[LDA] Zr₂PS₂ [C2/m]: computed band gap = 0.00 eV
[HSEsol] MgCuPtAl [F4̄3m]: computed band gap = 0.00 eV
[HSE06] Ir₅LiAl₄ [P4/mmm], lattice fixed to that of Ir₅ZnAl₄: computed band gap = 0.00 eV
[r2SCAN] dizirconium silicide [I4/mcm], lattice fixed to that of Zr₂Ge: computed band gap = 0.00 eV [experiment: unstrained Zr2Si (tetragonal, I4/mcm): band gap = 0 eV (metallic, no gap)]
[LDA] Ga₃AlPSb₃ [Cm]: computed band gap = 0.00 eV
[GW (G₀W₀@r2SCAN)] PbHg3TeSe3 [Cm], on the lattice of CdHg3TeSe3: computed band gap = 1.43 eV
[r2SCAN+D3(BJ)-ATM] Ga₆ScAlO₁₂ [R3̄]: computed band gap = 3.71 eV
[DD-r2SCANH] MgZnSSe [P6₃mc]: computed band gap = 3.68 eV